Simulation summary

## gaseous Ti(OMe)4(AsH3), name: (arsine)tetramethoxotitanium
ωB97M-V//ωB97X-D3(BJ) results
contribution of arsenic 4p atomic orbitals to the molecular orbital that loses an electron on vertical ionization: 47 %
contribution of oxygen 2p atomic orbitals to the molecular orbital that loses an electron on vertical ionization: 25 %
contribution of hydrogen 1s atomic orbitals to the molecular orbital that loses an electron on vertical ionization: 12 %
contribution of arsenic 4s atomic orbitals to the molecular orbital that loses an electron on vertical ionization: 12 %
r$_{rms}$ (ionized orbital, vertical ionization): 2.2 Å